Calculated properties

Crystal	Space group	Theory	Remark	ΔEf [eV atom⁻¹]
Al2GeO5	Pnma	GGA-PBE	-	-2.43
Nb4N	Pm-3m	GGA-PBE	doubtful: it includes the strain energy of another functional's geometry	-0.42
CoBi2GeO6	R3	DFT-LDA	-	-1.53
Ag2CuSn	P3m1	DFT-LDA	-	0.23
Pb4MgSe3Te2	R3m	PET-OMAD-S (machine-learned potential)	-	-0.58
Lu3AsSe3	R3m	GGA-PBEsol	-	-1.48
GaGe	I-4m2	GGA-PBEsol	-	0.09
CoPtPdNi	Pm	GGA-PBE	doubtful: it includes the strain energy of another functional's geometry	-0.01
InAlAsSb	Pmm2	PET-MAD-S 1.6 (machine-learned potential)	-	-0.33
KTlTeCl6	P4/nmm	PET-OMat-S (machine-learned potential)	-	-1.23
NbZrMo2Si8	Amm2	r²SCAN	-	-0.29
LiVP3O10H	C2	GGA-PBEsol	-	-2.13